Computed values

An O atom (neighbours Zn at 1.87 Å (which has 3 O), Zn at 2.02 Å (4 O), In at 2.13 Å (6 O); 2.38 Å from the defect) with the most spin in its sphere at interstitial H (charge 0; as H on metal; nearest metals Zn at 1.7 Å, Zn at 1.8 Å, Ga at 2.6 Å, Ga at 3.3 Å and Zn at 3.3 Å) in underdense amorphous InGaZnO4 of density 5.53 g/cm³ was studied in HSE06 on r2SCAN geometries (remark: a learned potential made the glass; this form is never the stable one in HSE06), where its isotropic hyperfine interaction constant of the ¹⁷O nucleus equals -37.0 MHz, its principal ¹⁷O HFCC (smallest in magnitude) equals 22.0 MHz, its intermediate-magnitude principal component of the oxygen-17 hyperfine interaction equals 22.0 MHz and its ¹⁷O hyperfine tensor eigenvalue of greatest magnitude equals -154 MHz.